compound & symmetry & theory & remark & formation energy [eV per atom] & experiment \\
\hline
K$_{2}$O & No. 62 & optB88-vdW & - & -1.39 & K2O (Fm-3m): formation enthalpy = -361.5 kJ/mol (constant-enthalpy free-energy fit from 298 K) \\
BeZn$_{3}$S$_{4}$ & No. 115 & r2SCAN+D4 & - & -1.08 & - \\
VPt$_{2}$Ga & No. 225 & PBEsol & - & -0.39 & - \\
B1 BeS & - & HSE06 & doubtful: it includes the strain energy of another functional's geometry & -0.57 & BeS (zincblende, F-43m): formation enthalpy = -56 kcal/mol (298.15 K, solution calorimetry) \\
TiWRuAl3 & Amm2 & r2SCAN+SOC & doubtful: it includes the strain energy of another functional's geometry & -0.40 & - \\
Cs$_{2}$Pt & No. 225 & LAK & - & -0.37 & - \\
Rb$_{2}$NaInI$_{2}$Cl$_{2}$ & No. 10 & HSE06 & - & -1.49 & - \\
ordered Cd$_{0.8}$Hg$_{0.2}$Se$_{0.2}$Te$_{0.8}$ & No. 44 & vdW-DF-cx & - & -0.25 & - \\
Ga$_{4}$Al$_{3}$N$_{5}$AsP & No. 8 & HSE06 & doubtful: it includes the strain energy of another functional's geometry & -0.56 & - \\
Zn$_{4}$SnSe$_{5}$ & No. 139 & PBEsol & - & -0.38 & - \\
BaCuZnAl & No. 160 & MS2 & - & -0.19 & - \\
SrAl$_{2}$Te$_{4}$ & No. 97 & TPSS & doubtful: it includes the strain energy of another functional's geometry & -0.88 & - \\
TiAuZnGa & No. 47 & r2SCAN & - & -0.38 & - \\
TaHfSi$_{2}$P$_{2}$ & No. 99 & PBEsol & - & -0.80 & - \\
ordered Ba$_{2}$Si$_{0.5}$Ge$_{0.5}$O$_{2}$Se$_{2}$ & No. 6 & PBEsol & - & -2.11 & - \\
ordered Zn$_{0.25}$Cd$_{0.75}$AlAsO & No. 1 & PBEsol & - & -0.94 & - \\
Zn5SSe4 & R3m & PBEsol & - & -0.69 & - \\
RaAs$_{2}$O$_{6}$ & No. 162 & LDA & doubtful: it includes the strain energy of another functional's geometry & -2.10 & - \\
Pt$_{5}$Pd & No. 65 & MACE-MPA-0 (machine-learned potential) & - & -0.02 & - \\
LiAgO & No. 216 & LDA & - & -0.80 & - \\
SrNiCuZn & No. 160 & BLYP & - & -0.30 & - \\
Zr$_{3}$S$_{3}$SeTe$_{2}$ & No. 8 & rVV10 & - & -1.20 & - \\
Ag$_{2}$HfBr$_{6}$ & No. 162 & vdW-DF2 & - & -1.22 & - \\
Rb4MgP2 & R-3m & WC & doubtful: it includes the strain energy of another functional's geometry & -0.31 & - \\
ScPdAuSn & No. 216 & r2SCAN & - & -0.73 & - \\
KAg$_{2}$PSe$_{4}$ & No. 121 & HSE06 & - & -0.49 & - \\
YHfZn4 & P4/mmm & r2SCAN & - & -0.18 & - \\
AgGaTe2 & I-42d & PBEsol & - & -0.24 & formation enthalpy = -140.2 kJ/mol, or -0.3633 eV/atom \\
NbZr$_{2}$S$_{3}$Te$_{3}$ & No. 8 & r2SCAN+rVV10+SOC & doubtful: it includes the strain energy of another functional's geometry & -1.23 & - \\
CaMg$_{3}$As$_{2}$N$_{6}$ & No. 1 & r2SCAN & - & -0.67 & - \\
DyPtSi3 & I4mm & r2SCAN & - & -0.80 & - \\
HfWS2Te2 & P3m1 & optPBE-vdW & - & -0.70 & - \\